DFT results

| crystal | symmetry | system | functional | remark | ²⁵Mg Fermi contact term a_iso [MHz] | b(²⁵Mg) = (A∥ − a)/2 [MHz] |
|---|---|---|---|---|---|---|
| MgO (magnesia) | Fm-3m, cubic | vacancy–B complex (v(Mg)–B(Mg)), charge 0, spin 1/2, about Cs symmetry, nucleus: Mg with 6 O at 2.03 to 2.14 Å, 2.14 Å from the atom with the most spin, mean of 2 alike, the higher in isotropic coupling's size of 2 such | PBEsol on HSE06 geometries | HSE06, which gave the structure, may spread the hole too far; the isotropic part lacks core polarization | 1.86 | -0.10 |
| wurtzite AlN | P63mc | Mg on Al's site next to Mg on Al's site, charge +1, spin 3/2, about C1 symmetry, nucleus: Mg with 4 N at 1.97 to 2.12 Å, part of the defect, 2.09 Å from the atom with the most spin | DFT-HSE06 | the isotropic part lacks core polarization | 6.38 | 0.79 |